Simulation summary

VAsCl in Amm2, -4.5% biaxial strain in the (100) plane, other dimensions held | vdW-DF (remark: doubtful: the cell may not be fully relaxed) | net magnetization: 0.0 μ_B/atom
Sr2N (strontium nitride) in #166, +1.6% axial strain in the [0001] direction | DFT (PBEsol) | lowest zone-centre optic mode frequency (negative when imaginary): 100.2 cm-1
β-SiC, ε_biax = -2% in the (001) plane | PBE0@PBE | theoretical band-gap energy: 2.7 eV; vs experiment: unstrained SiC (3C, F-43m): band gap = 2.36 eV (298 K)
BaSrZr2O6 (barium strontium zirconium oxide) in #123, +2.4% axial strain in the [001] direction | MACE-MPA-0+D3(BJ) (machine-learned potential) | energy difference ΔE with respect to the unstrained lattice: 6.984 meV per atom | applied uniaxial stress (σ > 0 for tension): 6.068 GPa
Zn3SSe2 in #119 | DFT (PBEsol) | reciprocal of the direction-averaged inverse hole effective mass: 0.273 m0
CuAu-ordered Ga0.5Al0.5As in #115, -1% axial strain in the [001] direction | GFN1-xTB (tight binding) | cell volume per atom: 23 A^3/atom
Cr3RuAg4B2 (chromium ruthenium silver boride) in #127 | DFT (PBE) | lattice parameter along the a axis: 9.310 Å | unit-cell parameter c: 3.412 Å
rutile WO2 | DFT (PBE) | electronic density of states near the Fermi level (within about 0.2 eV): 0.309 states/eV per atom | G_Hill: 152.5 GPa | VRH-averaged elastic modulus E: 389.0 GPa | C11: 429.8 GPa | C12: 313.9 GPa | C13: 155.0 GPa